First-principles data

compound & symmetry & system & functional & remark & static dielectric constant ε0 \\
\hline
Ca2TaN3 & C2/c & - & r2SCAN+D3(BJ)-ATM & - & 32.4 \\
CaP2N4 & Cc & - & DFT-r2SCAN & - & 11.2 \\
Sc2InY2N5 & C2/m & - & DFT-PBEsol & doubtful & 62.3 \\
InAu2AsS4 & P1 & - & DFT-r2SCAN & doubtful: this method may have relaxed the cell to another structure than the given one & 10.3 \\
InVO4 & Cmcm & - & DFT-PBEsol & - & 9.4 \\
Cu2ZnHfS4 & I-42m & biaxial ε∥ = +0.8%, (001) plane & DFT-PBEsol & doubtful & 11.2 \\
BaCaCdS3 & Cmcm & - & DFT-r2SCAN & - & 13.4 \\
strontium orthosilicate & I4/mmm & - & DFT-PBEsol & - & 16.6 \\
KGa2F7 & Cmmm & - & DFT-PBEsol & - & 13.5 \\
RbMg4SbBi2 & P4/mmm & - & r2SCAN+D3(BJ)-ATM & doubtful & 14.4 \\
NaAg2InCl6 & R3 & -1.5% biaxial strain in the (0001) plane & DFT-PBEsol & - & 8.7 \\
In2Al3N5 & R3m & at 5 GPa & DFT-PBEsol & doubtful & 10.2 \\
MgZnSn2Se3Te & Cm & - & DFT-r2SCAN & doubtful & 38.6 \\
MgZn3O4 & Pm & - & DFT-r2SCAN & - & 8.0 \\
Be3HgTe4 & P-43m & biaxial ε∥ = +3%, (110) plane & DFT-r2SCAN & doubtful & 11.5 \\
RbScTe2 & P6_3/mmc & - & r2SCAN+D3(BJ) & - & 13.4 \\